First-principles data

| crystal | symmetry | theory | imaginary part of the interband dielectric function at 0.5 eV | imaginary part of the interband dielectric function at 0.75 eV | imaginary part of the interband dielectric function at 1 eV | imaginary part of the interband dielectric function at 1.25 eV | imaginary part of the interband dielectric function at 1.5 eV | imaginary part of the interband dielectric function at 2 eV |
|---|---|---|---|---|---|---|---|---|
| Ru2GaSn | P4/mmm | r²SCAN | 19 | 6.5 | 3.5 | 3.3 | 4.7 | 13 |